DFT-LDA run on monoclinic Sb₄S₃Te₃ in Cm, two-dimensional (2D) nanosheet, 1 layer (remark: doubtful) finished: E_vac − E_CBM = 5.22 eV
DFT (PBEsol) run on trigonal HfSiC₂ in P3m1, (112̄0) surface plane, 10.1 Å film finished: E_vac − E_CBM = 2.49 eV
DFT (PBE) run on Sc3GaN4 in I4/mmm, (100) surface, 4.5 Å film finished: E_vac − E_CBM = 2.44 eV
r2SCAN+D3(BJ) run on β-gallium monotelluride, two-dimensional (2D) nanosheet, 3 layers finished: E_vac − E_CBM = 4.14 eV
HSE03 run on In3GaAlP5 in R3m, (11-20) surface, 4.0 Å film finished: E_vac − E_CBM = 3.46 eV
DFT-LDA run on WMoSe4 in Pmmn, sheet, 1 layer finished: E_vac − E_CBM = 3.96 eV
DFT (PBE) run on Ga2PSb in P3m1, (11-20) surface, 4.1 Å film finished: E_vac − E_CBM = 3.60 eV
r2SCAN meta-GGA run on monoclinic GaAl₄As₅ in Cm, (010) surface plane, 4.0 Å film finished: E_vac − E_CBM = 3.61 eV
PW91 run on SnSb2Te4, sheet finished: E_vac − E_CBM = 4.40 eV
LAK run on rhombohedral Sb₂SSeTe in R3m, two-dimensional (2D) nanosheet, 1 layer (remark: doubtful) finished: E_vac − E_CBM = 4.29 eV
r2SCAN meta-GGA run on Mo₄Te₇Se, two-dimensional (2D) nanosheet (remark: doubtful) finished: E_vac − E_CBM = 4.01 eV
HSE06@PBE run on α-cristobalite silicon(IV) oxide, (001) surface plane, 5.3 Å film finished: E_vac − E_CBM = 3.91 eV [measured: SiO2 (amorphous): electron affinity = 0.9 eV (300 K, approximate)]
DFT (PBE) run on xenotime-type lutetium(III) phosphate, (110) surface plane, 7.2 Å film finished: E_vac − E_CBM = 2.91 eV
DFT (PBEsol) run on α-trilithium nitride, (101̄0) surface plane, 9.4 Å film finished: E_vac − E_CBM = 1.94 eV
DFT-LDA run on rhombohedral sodium metaniobate in R3c, (112̄0) surface plane, 11.0 Å film finished: E_vac − E_CBM = 4.25 eV
DFT (PBE) run on orthorhombic KNaTe in Pnma, (001) surface plane, 18.7 Å film finished: E_vac − E_CBM = 1.75 eV